[r2SCAN meta-GGA] hcp Al in P63/mmc: density of states within about 0.4 eV of the Fermi energy = 0.381 states/eV per atom
[r2SCAN meta-GGA] tetragonal Nb4W5Mo(110) in P4/mmm, t_film = 9.0 Å (remark: doubtful): density of states within about 0.2 eV of the Fermi energy = 0.691 states/eV per atom
[DFT (PBEsol)] orthorhombic ZnAl2O4 (zinc aluminate) in Cmcm: E_f = -2.57 eV atom⁻¹ [experiment: ZnAl2O4 (Fd-3m): formation enthalpy -2071 kJ/mol (298 K)]
[r2SCAN meta-GGA] BiInO3 in Pnma, (001) surface, 8.4 Å film: ionization energy = 5.49 eV
[GFN1-xTB (tight binding)] Ge5Si3C6 in Cm: density of states within about 0.4 eV of the Fermi energy = 0.123 states/eV per atom
[PBEsol+DMFT] TiS in P63/mmc, Co substituting for Ti, 1 in 18: maximum long-time d-shell magnetic moment in the paramagnetic phase = 1.636 μ_B, maximum instantaneous local moment of a d shell = 1.843 μ_B
[r2SCAN meta-GGA] hexagonal Sc3CoIn in P6_3/mmc, Co-site Fe (Fe_Co), on 1 of 6 sublattice sites: density of states within about 0.4 eV of the Fermi energy = 0.801 states/eV per atom
[DFT (PBEsol)] monoclinic BeZnCd2SeTe3 in Cm: compression modulus = 49 GPa
[DFT (PBEsol)] tetragonal SrCrNiP2 in I-4m2, Cr-site Ti (Ti_Cr), on 1 of 5 sublattice sites: substitution energy E_sub = -0.90 eV
[rev-vdW-DF2] monoclinic Hf6P3Se4S2 in C2/m: density of states within about 0.4 eV of the Fermi energy = 0.284 states/eV per atom, enthalpy of mixing ΔH_mix from the R-3m end members Hf2PSe2 and Hf2PS2 = 0.750 meV atom⁻¹
[r2SCAN meta-GGA] Zr4MnRh3 in P4/mmm, (110) surface, 4.6 Å film: work function Φ = 3.67 eV
[HISS] Pb3SnSe4 in P4/mmm, (110) surface, 12.1 Å film: computed minimum vertical band gap = 1.466 eV